DFT results

Compound  Space group  Case  Theory  Remark  Result  measured
chalcopyrite CdGeAs2  -  Pb atom occupying a Ge lattice site, sublattice concentration 1/8  LDA  doubtful: the k-points may have missed a band edge, or a crossing of bands  computed gap between filled and empty levels 0.092 eV  -
GdNi4Si (gadolinium nickel silicide)  Cmmm  -  HSE06  -  volume 13.6 Å³ per atom  -
Cu3N  Pm-3m  Hf substituting for Cu, 1 in 24  PET-OMat-S (machine-learned potential)  -  substitution energy -0.20 eV  -
La3NbO7 (lanthanum niobium oxide)  Cmcm  -  HSE06  -  computed widest gap near the Fermi level 4.466 eV; computed gap between filled and empty levels 4.466 eV  La3NbO7 (phase not stated): band gap 3.9 eV (powder)